Computed values

K2NaLaF6 (P4/mcc) / PBEsol / energy relative to the I4/m order 53.29 meV/atom